Simulation summary

When a regular Si atom (as a self-trapping site) near the interface of SiO2 on Si3N4 (0.8 Å deep in the a-SiO2 layer measured from interface 2, bonded to 1 N and 3 O) is calculated with TASK (remark: one site in one model; the same calculation in HSE06 missed its lab check), the (0/-1) charge transition level above the VBM of amorphous Si3N4 is 4.24 eV.